amorphous InGaZnO_x (In/Ga/Zn molar ratio 4/1/1), metal with a share of the trapped electrons at an O vacancy holding one H (charge -1; with two electrons trapped on metals) | HSE06 ΔSCF on r2SCAN geometries (remark: not checked against measurements; a learned potential made the glass; without the cell's charged background, about 0.2 eV higher per unit of positive charge; most sites may ionize in a larger cell; some sites aren't minima in HSE06; some sites include a lasting rearrangement of the glass; most sites are probably less stable than at charge +1) | average In 3d binding energy shift for 13 sites occupied by In, with respect to the In average in the defect-free film: -0.37 eV | lowest shift in In 3d core-electron binding energy (ΔCEBE) among 13 indium sites, measured from the indium mean in the defect-free film: -0.84 eV | In 3d binding energy minus its mean over In atoms in the defect-free film, highest of 13 sites where the atom in question is In: 0.07 eV | In 3d XPS binding-energy shift from the element's average in the defect-free film (mean over the 3 sites 3-fold coordinated by O): -0.23 eV | In 3d XPS binding-energy shift from the element's average in the defect-free film (mean over the 6 sites 4-fold coordinated by O): -0.49 eV | In 3d XPS binding-energy shift from the element's average in the defect-free film (mean over the 3 sites 5-fold coordinated by O): -0.25 eV
a-In-Ga-O (cation ratio In:Ga = 1:2), In atom (neighbours O at 2.13, 2.13, 2.20, 2.23 and 2.34 Å; H at 1.84 Å; nearest metal Ga at 3.03 Å; 1.84 Å from the defect) at interstitial H (charge -1; as H on metal; nearest metals In at 1.8 Å, Ga at 2.1 Å, Ga at 3.1 Å, Ga at 3.4 Å and Ga at 3.7 Å) | r2SCAN ΔSCF (remark: not checked against measurements; a learned potential made the glass; usually not the lowest form at this charge; without the cell's charged background, about 0.2 eV higher per unit of positive charge) | In 3d chemical shift in binding energy, referenced to the average of all In sites in the defect-free film: -0.69 eV
amorphous InGaZnO_x (In/Ga/Zn molar ratio 5/1/3), In atom (neighbours O at 1.99, 2.09, 2.15, 2.17 and 2.23 Å; nearest metal Zn at 2.93 Å; 2.33 Å from the defect) at an O vacancy (charge +2; the missing O was bonded to 3 In and 1 Zn; nearest metals In at 2.3 Å, In at 2.3 Å, Zn at 2.6 Å, In at 2.6 Å and In at 3.7 Å) | LAK ΔSCF on r2SCAN geometries (remark: not checked against measurements; a learned potential made the glass; without the cell's charged background, about 0.2 eV higher per unit of positive charge) | In 3d chemical shift in binding energy, referenced to the average of all In sites in the defect-free film: 0.08 eV
low-density amorphous InGaZnO4 (4.75 g/cm³), nearest metal to an H on metal at an O vacancy holding two H (charge 0) | r2SCAN ΔSCF (remark: not checked against measurements; a learned potential made the glass) | In 3d binding energy minus its mean over In atoms in the defect-free film, highest of 5 sites where the atom in question is In: 0.24 eV | 1σ width of the In 3d core-level shift (CLS) distribution for the 5 sites where that species is In: 0.15 eV | average Zn 2p binding energy shift for 5 sites occupied by Zn, with respect to the Zn average in the defect-free film: 0.06 eV | lowest shift in Zn 2p core-electron binding energy (ΔCEBE) among 5 zinc sites, measured from the zinc mean in the defect-free film: -0.50 eV | Zn 2p binding energy minus its mean over Zn atoms in the defect-free film, highest of 5 sites where the atom in question is Zn: 0.41 eV | 1σ width of the Zn 2p core-level shift (CLS) distribution for the 5 sites where that species is Zn: 0.39 eV
amorphous In-Ga-Zn oxide (In:Ga:Zn = 2:1:2), In atom (neighbours O at 2.09, 2.17, 2.18, 2.21, 2.34 and 2.54 Å; nearest metal Zn at 3.07 Å; 3.59 Å from the defect) at an O vacancy (charge +2; the missing O was bonded to 2 In and 2 Zn; nearest metals In at 2.4 Å, Zn at 2.7 Å, In at 2.8 Å, Zn at 3.2 Å and In at 3.6 Å) | LAK ΔSCF on r2SCAN geometries (remark: not checked against measurements; a learned potential made the glass; includes a lasting rearrangement of the glass; without the cell's charged background, about 0.2 eV higher per unit of positive charge) | In 3d chemical shift in binding energy, referenced to the average of all In sites in the defect-free film: 0.38 eV
a-In-Zn-O (cation ratio In:Zn = 2:1), In atom (neighbours O at 2.09, 2.11, 2.13 and 2.58 Å; H at 1.88 Å; nearest metal In at 3.37 Å; 1.88 Å from the defect) at an O vacancy holding one H (charge +1; as H on metal; the missing O was bonded to 3 In; nearest metals In at 2.0 Å, In at 2.1 Å, In at 2.8 Å, In at 3.3 Å and In at 3.7 Å) | LAK ΔSCF on r2SCAN geometries (remark: not checked against measurements; a learned potential made the glass; without the cell's charged background, about 0.2 eV higher per unit of positive charge) | In 3d chemical shift in binding energy, referenced to the average of all In sites in the defect-free film: 0.51 eV
amorphous InGaZnO_x (In/Ga/Zn molar ratio 3/2/1), In atom (neighbours O at 2.06, 2.08, 2.12, 2.54 and 2.54 Å; H at 1.74 Å; nearest metal Zn at 3.03 Å; 1.74 Å from the defect) at interstitial H (charge -1; as H on metal; nearest metals In at 1.7 Å, In at 2.0 Å, Ga at 2.6 Å, Ga at 2.7 Å and Ga at 3.5 Å) | r2SCAN ΔSCF (remark: not checked against measurements; a learned potential made the glass; usually not the lowest form at this charge; without the cell's charged background, about 0.2 eV higher per unit of positive charge) | In 3d chemical shift in binding energy, referenced to the average of all In sites in the defect-free film: -0.43 eV
a-Al2O3 on a-InGa3Zn2O8, In atom (bonded to 5 O at 2.04 to 2.30 Å; 2.8 Å from the defect's centre; 2.4 Å into the amorphous InGa3Zn2O8 from the interface) at an O vacancy with added 2 H (charge +2; 0.9 Å into the amorphous InGa3Zn2O8 from the interface) in a stack | PBEsol ΔSCF on HSE06 geometries (remark: atoms' shifts narrowly missed their lab check; one small model of the interface; includes a wider rearrangement of the stack) | In 3d chemical shift from the average binding energy in the bulk-like region of the amorphous InGa3Zn2O8 in the absence of the defect: 0.34 eV | initial-state contribution to the In 3d core-level shift relative to the mean line position inside defect-free amorphous InGa3Zn2O8: 0.32 eV | In 3d final-state shift, referenced to the mean peak position in the interior of the pristine amorphous InGa3Zn2O8: 0.02 eV
amorphous InGaZnO_x (In/Ga/Zn molar ratio 10/1/1), In atom (with a share of the trapped electrons; neighbours O at 2.16, 2.19, 2.22, 2.25 and 2.43 Å; nearest metal In at 3.01 Å; 2.09 Å from the defect) at an O vacancy (charge 0; the missing O was bonded to 3 In; nearest metals In at 1.4 Å, In at 2.1 Å, In at 2.2 Å, In at 3.2 Å and In at 3.6 Å) | LAK ΔSCF on r2SCAN geometries (remark: not checked against measurements; a learned potential made the glass) | In 3d chemical shift in binding energy, referenced to the average of all In sites in the defect-free film: -0.09 eV
amorphous InGaZnO_x (In/Ga/Zn molar ratio 1/1/4), In atom (with a share of the trapped electrons; neighbours O at 2.08, 2.12 and 2.15 Å; nearest metal In at 2.77 Å; 4.23 Å from the defect) at interstitial H (charge -1; as a hydroxyl; nearest metals Ga at 2.5 Å, Zn at 2.7 Å, In at 2.8 Å, Ga at 3.4 Å and Zn at 3.6 Å) | LAK ΔSCF on r2SCAN geometries (remark: not checked against measurements; a learned potential made the glass; metals trap two of the electrons, and in HSE06 such forms are almost never as stable as charge +1; includes a lasting rearrangement of the glass; without the cell's charged background, about 0.2 eV higher per unit of positive charge) | In 3d chemical shift in binding energy, referenced to the average of all In sites in the defect-free film: -0.51 eV
a-In-Ga-O (cation ratio In:Ga = 1:1), In atom (with a share of the trapped electrons; neighbours O at 2.11, 2.19, 2.30 and 2.46 Å; nearest metal In at 2.93 Å; 3.68 Å from the defect) at interstitial H (charge -1; as a hydroxyl; nearest metals Ga at 2.3 Å, In at 2.5 Å, In at 2.7 Å, In at 2.7 Å and In at 2.9 Å) | LAK ΔSCF on r2SCAN geometries (remark: not checked against measurements; a learned potential made the glass; metals trap two of the electrons, and in HSE06 such forms are almost never as stable as charge +1; without the cell's charged background, about 0.2 eV higher per unit of positive charge) | In 3d chemical shift in binding energy, referenced to the average of all In sites in the defect-free film: -0.60 eV
amorphous In2O3, metal with a share of the trapped electrons at an O vacancy (charge 0) | r2SCAN ΔSCF (remark: not checked against measurements; a learned potential made the glass; most sites may ionize in a larger cell; some sites aren't minima in HSE06; some sites include a lasting rearrangement of the glass) | average In 3d binding energy shift for 21 sites occupied by In, with respect to the In average in the defect-free film: -0.27 eV | lowest shift in In 3d core-electron binding energy (ΔCEBE) among 21 indium sites, measured from the indium mean in the defect-free film: -0.84 eV | In 3d binding energy minus its mean over In atoms in the defect-free film, highest of 21 sites where the atom in question is In: 0.21 eV | 1σ width of the In 3d core-level shift (CLS) distribution for the 21 sites where that species is In: 0.22 eV | In 3d XPS binding-energy shift from the element's average in the defect-free film (mean over the 4 sites 3-fold coordinated by O): -0.46 eV | In 3d XPS binding-energy shift from the element's average in the defect-free film (mean over the 11 sites 4-fold coordinated by O): -0.24 eV
a-In-Ga-O (cation ratio In:Ga = 3:1), In atom (neighbours O at 2.06, 2.07, 2.11, 2.19 and 2.26 Å; nearest metal Ga at 3.04 Å), non-defective cell, melt-quench realization 4 | HSE06 ΔSCF on r2SCAN geometries (remark: not checked against measurements; a learned potential made the glass) | In 3d chemical shift in binding energy, referenced to the average of all In sites in the defect-free film: 0.16 eV
amorphous InGaZnO_x (In/Ga/Zn molar ratio 3/1/2), In atom (with a share of the trapped electrons; neighbours O at 2.10, 2.12, 2.13 and 2.42 Å; nearest metal In at 2.67 Å; 2.7 Å from the defect) at interstitial H (charge -1; as a hydroxyl; nearest metals Zn at 2.5 Å, Ga at 2.6 Å, Zn at 2.6 Å, Zn at 2.6 Å and In at 2.7 Å) | LAK ΔSCF on r2SCAN geometries (remark: not checked against measurements; a learned potential made the glass; it may ionize in a larger cell; metals trap two of the electrons, and in HSE06 such forms are almost never as stable as charge +1; includes a lasting rearrangement of the glass; without the cell's charged background, about 0.2 eV higher per unit of positive charge) | In 3d chemical shift in binding energy, referenced to the average of all In sites in the defect-free film: -0.14 eV
amorphous InGaZnO_x (In/Ga/Zn molar ratio 1/3/2), In atom (neighbours O at 2.18, 2.24 and 2.29 Å; H at 1.86 Å; nearest metal Zn at 2.68 Å; 1.86 Å from the defect) at an O vacancy holding one H (charge -1; as H on metal; the missing O was bonded to 2 In, 1 Ga and 1 Zn; nearest metals In at 2.0 Å, In at 2.2 Å, Ga at 2.2 Å, Zn at 2.3 Å and Ga at 3.5 Å) | LAK ΔSCF on r2SCAN geometries (remark: not checked against measurements; a learned potential made the glass; metals trap two of the electrons, and in HSE06 such forms are almost never as stable as charge +1; without the cell's charged background, about 0.2 eV higher per unit of positive charge) | In 3d chemical shift in binding energy, referenced to the average of all In sites in the defect-free film: 0.19 eV
amorphous In-Ga-Zn oxide (In:Ga:Zn = 1:2:1), In atom (with a share of the trapped electrons; neighbours O at 2.15, 2.17 and 2.18 Å; H at 2.43 Å; nearest metal Ga at 2.68 Å; 1.63 Å from the defect) at an O vacancy holding one H (charge -1; as H on metal; the missing O was bonded to 1 In and 2 Ga; nearest metals In at 1.6 Å, Ga at 1.7 Å, Ga at 2.0 Å, Zn at 3.4 Å and In at 3.8 Å) | r2SCAN ΔSCF (remark: not checked against measurements; a learned potential made the glass; metals trap two of the electrons, and in HSE06 such forms are almost never as stable as charge +1; without the cell's charged background, about 0.2 eV higher per unit of positive charge) | In 3d chemical shift in binding energy, referenced to the average of all In sites in the defect-free film: -0.45 eV
a-In-Zn-O (cation ratio In:Zn = 5:1), In atom (neighbours O at 2.14, 2.16, 2.17, 2.25, 2.25 and 2.29 Å; nearest metal In at 3.08 Å; 2.72 Å from the defect) at interstitial H (charge +1; as a hydroxyl; nearest metals In at 2.6 Å, In at 2.7 Å, In at 2.7 Å, In at 2.8 Å and In at 3.0 Å) | r2SCAN ΔSCF (remark: not checked against measurements; a learned potential made the glass; without the cell's charged background, about 0.2 eV higher per unit of positive charge) | In 3d chemical shift in binding energy, referenced to the average of all In sites in the defect-free film: 0.36 eV
a-In-Zn-O (cation ratio In:Zn = 1:3), In atom (with a share of the trapped electrons; neighbours O at 2.14, 2.19 and 2.20 Å; nearest metal Zn at 2.86 Å; 1.7 Å from the defect) at an O vacancy (charge 0; the missing O was bonded to 1 In and 3 Zn; nearest metals In at 1.7 Å, Zn at 1.8 Å, Zn at 1.9 Å, Zn at 2.3 Å and Zn at 3.4 Å) | HSE06 ΔSCF on r2SCAN geometries (remark: not checked against measurements; a learned potential made the glass) | In 3d chemical shift in binding energy, referenced to the average of all In sites in the defect-free film: -0.42 eV
amorphous InGaZnO_x (In/Ga/Zn molar ratio 4/2/3), In atom (neighbours O at 2.08, 2.08, 2.16, 2.19 and 2.22 Å; nearest metal In at 3.07 Å), non-defective cell, melt-quench realization 1 | LAK ΔSCF on r2SCAN geometries (remark: not checked against measurements; a learned potential made the glass) | In 3d chemical shift in binding energy, referenced to the average of all In sites in the defect-free film: 0.24 eV
amorphous InGaZnO_x (In/Ga/Zn molar ratio 2/1/1), In atom (with a share of the trapped electrons; neighbours O at 2.11, 2.17, 2.28, 2.40 and 2.44 Å; nearest metal Zn at 2.81 Å; 2.78 Å from the defect) at interstitial H (charge -1; as a hydroxyl; nearest metals Ga at 2.3 Å, Zn at 2.5 Å, In at 2.7 Å, In at 2.8 Å and Zn at 2.8 Å) | HSE06 ΔSCF on r2SCAN geometries (remark: not checked against measurements; a learned potential made the glass; it may ionize in a larger cell; metals trap two of the electrons, and in HSE06 such forms are almost never as stable as charge +1; includes a lasting rearrangement of the glass; without the cell's charged background, about 0.2 eV higher per unit of positive charge) | In 3d chemical shift in binding energy, referenced to the average of all In sites in the defect-free film: -0.08 eV
a-HfO2 on a-In2O3, In atom (bonded to 4 O at 2.02 to 2.06 Å; 3.6 Å from the defect's centre; 2.7 Å into the amorphous In2O3 from the interface) at an O vacancy with added 2 H (charge +4; 0.3 Å into the amorphous In2O3 from the interface) in a stack | HSE06 ΔSCF (remark: atoms' shifts narrowly missed their lab check; one small model of the interface; includes a wider rearrangement of the stack; atoms move off their sites; the passivant doesn't stay bonded at the defect) | ΔE_B(In 3d) relative to the same atom in the defect-free system: 0.70 eV
a-In-Zn-O (cation ratio In:Zn = 1:2), In atom (neighbours O at 2.03, 2.12, 2.18 and 2.24 Å; H at 1.86 Å; nearest metal Zn at 2.83 Å; 1.86 Å from the defect) at an O vacancy holding one H (charge +1; as H on metal; the missing O was bonded to 4 In; nearest metals In at 1.9 Å, In at 2.2 Å, In at 2.5 Å, Zn at 2.9 Å and In at 2.9 Å) | r2SCAN ΔSCF (remark: not checked against measurements; a learned potential made the glass; without the cell's charged background, about 0.2 eV higher per unit of positive charge) | In 3d chemical shift in binding energy, referenced to the average of all In sites in the defect-free film: 0.15 eV
a-In-Zn-O (cation ratio In:Zn = 1:1), In atom (with a share of the trapped electrons; neighbours O at 2.13, 2.18, 2.21, 2.22 and 2.62 Å; nearest metal In at 2.93 Å; 2.56 Å from the defect) at interstitial H (charge -1; as a hydroxyl; nearest metals Zn at 2.5 Å, In at 2.6 Å, In at 2.7 Å, Zn at 2.8 Å and In at 2.8 Å) | HSE06 ΔSCF on r2SCAN geometries (remark: not checked against measurements; a learned potential made the glass; it may ionize in a larger cell; metals trap two of the electrons, and in HSE06 such forms are almost never as stable as charge +1; includes a lasting rearrangement of the glass; without the cell's charged background, about 0.2 eV higher per unit of positive charge) | In 3d chemical shift in binding energy, referenced to the average of all In sites in the defect-free film: -0.41 eV
amorphous InGaZnO_x (In/Ga/Zn molar ratio 3/1/1), In atom (neighbours O at 2.04, 2.12, 2.23, 2.25 and 2.46 Å; H at 1.96 Å; nearest metal Ga at 3.00 Å; 1.96 Å from the defect) at interstitial H (charge -1; as H on metal; nearest metals In at 2.0 Å, In at 2.0 Å, In at 2.8 Å, In at 2.9 Å and In at 3.0 Å) | LAK ΔSCF on r2SCAN geometries (remark: not checked against measurements; a learned potential made the glass; usually not the lowest form at this charge; includes a lasting rearrangement of the glass; without the cell's charged background, about 0.2 eV higher per unit of positive charge) | In 3d chemical shift in binding energy, referenced to the average of all In sites in the defect-free film: -0.25 eV